Task: estimate the r2SCAN+rVV10 result for the (01-11) facet of Na<sub>2</sub>N<sub>2</sub>H<sub>18</sub>B<sub>12</sub> (#164) (terminated by a half layer of H over a half layer of H and H<sub>2</sub>B).
Answer: surface energy 0.16 J/m²

Task: estimate the r2SCAN with HSE06 band edges result for silicon-site arsenic (As<sub>Si</sub>) in ZnCdSi<sub>2</sub>P<sub>4</sub> (#82) (Wyckoff site 2b, x = 0, y = 0, z = 0.5, growth conditions minimizing the defect formation energy).
Answer: formation energy with Fermi level in mid gap 1.07 eV

Task: estimate the r2SCAN result for thortveitite-type calcium pyroarsenate.
Answer: nearest neighbours (As–O) 1.67 Å and nearest neighbours (Ca–O) 2.32 Å

Task: estimate the DD-RSH-CAM result for an arsenic vacancy (V<sub>As</sub>) in lanthanum zinc arsenide LaZn<sub>3</sub>As<sub>3</sub> (#62) (4c site (0.14, 0.25, 0.57)) (remark: further charges may be stable).
Answer: transition level above valence band (+1/0) 0.32 eV and transition level below conduction band (+1/0) 0.00 eV